DFT results

According to r²SCAN, the recoil ejection of SiF from the surface of F-terminated Si(111) (one F per surface Si atom) (SiF group with 3 Si–Si bonds to the solid and its Si at 1.61 Å below the outermost atom, launched as a whole along the outward normal, 1.15 nm² surface cell, T = 0 K) (remark: Bader's method divides the host's own bonds unreliably) has a q(Si) of the kicked atom (Bader partitioning, before recoil) of 0.78 e and a mean partial charge from Bader analysis on the silicon attached to it before momentum transfer of 0.06 e.